Calculated properties

CePd2Al2In6 [C2/m] | rVV10 (remark: doubtful: it includes the strain energy of another functional's geometry) | energy of mixing from CePd2Al8 and CePd2In8 in the C2/m structure: 26.36 meV/atom